AgCs4Cl3 in Pm-3m, cubic by DFT (r2SCAN) → magnetic moment 0.0 μB per atom
Ga10ON8 in P3m1 by DFT (r2SCAN) → magnetic moment 0.0 μB per atom
OsWTaB in Cmc21, orthorhombic by DFT (PBEsol) → density 17.97 g/cm³, energy above competing phases 120 meV/atom, states at Fermi level 0.28 per eV per atom
CsBaVO4 in Pnma, (111) surface by DFT (r2SCAN) → surface energy 0.4 J/m²
KLuMg2Zn2S6 in R-3m, temperature: 300 by Boltzmann equation in PET-MAD, on a structure that the potential relaxed and DFT didn't → mean lattice thermal conductivity at 300 K by the Boltzmann equation in a learned potential 7.07 W/(m K), lattice thermal conductivity in its best direction at 300 K by the Boltzmann equation in a learned potential 9.35 W/(m K), lattice thermal conductivity in its worst direction at 300 K by the Boltzmann equation in a learned potential 2.51 W/(m K), ratio of the best direction's lattice thermal conductivity to the worst's at 300 K by the Boltzmann equation in a learned potential 3.72, mean lattice thermal conductivity with one isotope of each element at 300 K by the Boltzmann equation in a learned potential 7.32 W/(m K), mean width of the phonons, as a share of their frequency, at 300 K by the Boltzmann equation in a learned potential 1.33 %
Sn2ZnCdCu4S8 in P-42m, tetragonal by DFT (r2SCAN) → density 4.69 g/cm³, energy above competing phases 10 meV/atom, cohesive energy 3.56 eV/atom
InZnCsAs2 in Pnma, orthorhombic by HSE06+D3 → calculated least direct gap 0.81 eV, density 6.01 g/cm³, energy above competing phases -23 meV/atom
Pt13As2S24 in C2/m, monoclinic by DFT (r2SCAN) → formation energy -0.4 eV per atom
Al2Hf3Ge2 in Immm, orthorhombic by DFT (PBEsol) → magnetic moment 0.0 μB per atom
Co3BO6 in Pnma by DFT (r2SCAN) → largest atomic moment 2.65 μB, magnetisation 0.00 T, lead of parallel spins over the best other order -18 meV per magnetic atom
ScYLi2Se2S2(01-18) surface in R-3m, rhombohedral by DFT (r2SCAN) → surface energy 0.5 J/m²
Au4Nb in I4/mmm, tetragonal by r²SCAN, from the Fermi surface → mean plasma frequency 6.13 eV
Ti4O5 in I4/m, tetragonal by r²SCAN+U with independent particles and r²SCAN+U's gap, where absorption reaches 1 per μm (remark: by direct transitions alone, 0.46 eV above the indirect gap) → photon energy at which absorption reaches 1 per μm 1.03 eV
ZrTi2 in Cmcm by DFT (r2SCAN) (remark: the magnetic order is undecided) → largest atomic moment 0.45 μB, magnetisation 0.00 T, size of the spin polarisation at Fermi level 0.00 %, lead of parallel spins over the best other order -1.7 meV per magnetic atom
alpha-GeTe in R3m, (01-15) surface by DFT (r2SCAN) → surface energy 0.2 J/m²
Os3Sc13Te8 in P-4n2, tetragonal by r²SCAN+rVV10 → density 6.22 g/cm³, energy above competing phases -15 meV/atom, cohesive energy 5.28 eV/atom, states at Fermi level 0.46 per eV per atom